Calculated properties

the reaction CHNH2* → CHNH* + H* on Ru(0001)
functional: optB88-vdW//rev-vdW-DF2
remark: not checked against measurements
Δ_rE for separately adsorbed species: -0.41 eV

cleavage of adsorbed SiBr3CH3 into adsorbed SiBr2CH3 and one Br adatom on the Si-terminated (021) face of TiSi2 in the C49 structure (lattice constants ordered a < c < b)
functional: RPBE//rev-vdW-DF2
remark: not checked against measurements
Δ_rE for separately adsorbed species: -0.64 eV

the reaction CH2C(O)CHC(CH)O* → CH2C(O)CHCO* + CH* on Rh(111)
functional: optB88-vdW//rev-vdW-DF2
remark: not checked against measurements
Δ_rE for separately adsorbed species: -0.59 eV

formation of MoO(HCl)(NH)Cl3* from MoO(NH2)Cl4* on the Mo/N-terminated (001) surface of β-Mo2N
functional: RPBE//rev-vdW-DF2
remark: this method puts whole depositions too far uphill
Δ_rE for separately adsorbed species: 0.50 eV

elementary step SiH4* + Cl* → SiH3* + HCl* on Co/Si-terminated CoSi(100)
functional: RPBE//rev-vdW-DF2
remark: not checked against measurements
Δ_rE for separately adsorbed species: 0.63 eV

the reaction CH3N(CH3)CHCHN(CH3)CH3* → CH3N(CH3)CHCN(CH3)CH3* + H* on Co(0001)
functional: r2SCAN+rVV10//rev-vdW-DF2
remark: not checked against measurements
Δ_rE for separately adsorbed species: -0.33 eV

elementary step Si2Cl6_ad → 2 SiCl3_ad on Si-terminated CoSi2(111)
functional: rev-vdW-DF2
remark: not checked against measurements
Δ_rE for separately adsorbed species: -1.73 eV

amorphous SiO2 surface with an OH density of 4.1 nm⁻², reaction [C11H19O2]* + Mo(CO)6 → [C11H19O2]Mo(CO)5* + CO at a full inhibitor layer of 2,2,6,6-tetramethyl-3,5-heptanedione (enol) (bound by Hthd + OH* → C11H19O2* + H2O; 1.4 per nm²), simulation cell cross-section 1.45 nm²
functional: r2SCAN+rVV10
remark: not checked against measurements; one patch of a glass that a learned potential made; the reference layer relaxed to a lower form; the slab has a lower form
reaction energy to the adsorbed products, relative to the separated reactants: 0.88 eV
overall reaction energy, separated reactants to separated products: 1.04 eV

RuF2_ads → RuF_ads + F_ads on aluminum-terminated RuAl(100)
functional: optB88-vdW//rev-vdW-DF2
remark: this method puts whole depositions too far uphill
Δ_rE for separately adsorbed species: -0.40 eV

beta-Si3N4 (0001) with 6.0 OH and 6.0 NH groups per nm², reaction OH* + Hacac → acac* + H2O (Hacac = acetylacetone (enol)), simulation cell cross-section 1.50 nm²
functional: rev-vdW-DF2//r2SCAN+rVV10
remark: not checked against measurements; the slab has a lower form
reaction energy to the adsorbed products, relative to the separated reactants: -0.16 eV
overall reaction energy, separated reactants to separated products: 0.22 eV
desorption energy of the gaseous by-product: 0.37 eV

amorphous TiO2 with 4.1 OH per nm², reaction MoCl5 → MoCl4* + Cl* at a full inhibitor layer of (dimethylamino)trimethylsilane (bound by SiMe3(NMe2) + H* → SiC3H9* + C2H7N; 3.4 per nm²), 1.46 nm² cell
functional: rev-vdW-DF2//r2SCAN+rVV10
remark: not checked against measurements; one patch of a glass that a learned potential made
reaction energy to the adsorbed products, relative to the separated reactants: -0.35 eV

pristine Cu(111), reaction PhPO3H2 → C6H6O3P* + H* (by O-H scission; PhPO3H2 = phenylphosphonic acid), simulation cell cross-section 0.88 nm²
functional: RPBE//r2SCAN+rVV10
remark: not checked against measurements
reaction energy to the adsorbed products, relative to the separated reactants: 0.44 eV